{"formula": "triclinic In2Mg3Sn6", "sg": "P-1", "xc": "r²SCAN", "number of electrons in occupied 5s states per In atom": 1.5, "In 5s-band center vs. E_F (occupied states) [eV]": -4.63, "number of electrons in occupied 5p states per In atom": 1.9, "In 5p-band center vs. E_F (occupied states) [eV]": -3.69, "number of electrons in occupied 5s states per Sn atom": 1.7, "Sn 5s-band center vs. E_F (occupied states) [eV]": -6.80}
{"formula": "orthorhombic Ir2Si2Y3", "sg": "Cmcm", "xc": "r²SCAN", "number of electrons in occupied 4d states per Y atom": 2.1, "Y 4d-band center vs. E_F (occupied states) [eV]": -2.32, "number of electrons in occupied 5d states per Ir atom": 8.1, "Ir 5d-band center vs. E_F (occupied states) [eV]": -2.95, "number of electrons in occupied 3p states per Si atom": 3.0, "Si 3p-band center vs. E_F (occupied states) [eV]": -3.38}
{"formula": "monoclinic C13H11ClO3", "sg": "P21", "xc": "r²SCAN+rVV10", "number of electrons in occupied 3p states per Cl atom": 5.1, "mean energy of the filled chlorine 3p states measured from the valence band edge [eV]": -3.27}
{"formula": "monoclinic CoCuF6Sr", "sg": "C2", "xc": "r²SCAN+U", "number of electrons in occupied 3d states per Cu atom": 9.1, "mean energy of the filled copper 3d states measured from the valence band edge [eV]": -2.02, "number of electrons in occupied 3d states per Co atom": 7.1, "mean energy of the filled cobalt 3d states measured from the valence band edge [eV]": -2.33, "number of electrons in occupied 2p states per F atom": 5.7, "mean energy of the filled fluorine 2p states measured from the valence band edge [eV]": -4.13}
{"formula": "tetragonal Pd5Sc4Ti", "sg": "P4/mmm", "xc": "r²SCAN", "number of electrons in occupied 3d states per Sc atom": 1.7, "Sc 3d-band center vs. E_F (occupied states) [eV]": -2.43, "number of electrons in occupied 3d states per Ti atom": 2.8, "Ti 3d-band center vs. E_F (occupied states) [eV]": -2.01, "number of electrons in occupied 4d states per Pd atom": 9.3, "Pd 4d-band center vs. E_F (occupied states) [eV]": -3.75}
{"formula": "orthorhombic Br6LiPb2", "sg": "Pnnm", "xc": "r²SCAN+rVV10", "number of electrons in occupied 6s states per Pb atom": 1.9, "Pb 6s-band center vs. E_F (occupied states) [eV]": -6.68, "number of electrons in occupied 6p states per Pb atom": 1.5, "number of electrons in occupied 4p states per Br atom": 5.4, "Br 4p-band center vs. E_F (occupied states) [eV]": -1.76}
{"formula": "tetragonal F5K4Tl", "sg": "I4/m", "xc": "r²SCAN", "number of electrons in occupied 3p states per K atom": 6.0, "mean energy of the filled potassium 3p states measured from the valence band edge [eV]": -11.59, "number of electrons in occupied 6s states per Tl atom": 1.8, "mean energy of the filled thallium 6s states measured from the valence band edge [eV]": -2.86, "number of electrons in occupied 6p states per Tl atom": 0.5, "mean energy of the filled thallium 6p states measured from the valence band edge [eV]": -2.65}
{"formula": "monoclinic CsHO4S", "sg": "P21/m", "xc": "r²SCAN", "number of electrons in occupied 5p states per Cs atom": 6.0, "mean energy of the filled cesium 5p states measured from the valence band edge [eV]": -5.44, "number of electrons in occupied 1s states per H atom": 0.4, "mean energy of the filled hydrogen 1s states measured from the valence band edge [eV]": -8.39, "number of electrons in occupied 3p states per S atom": 1.3, "mean energy of the filled sulfur 3p states measured from the valence band edge [eV]": -5.82}